Computed values

At the r2SCAN+SOC level, a neutral calcium-on-rhodium antisite defect in Ca₂N₂Rh [I4/mmm, No. 139] (cell size N_atoms = 25) shows a density of states within about 0.4 eV of the Fermi level of 0.574 states/eV per atom.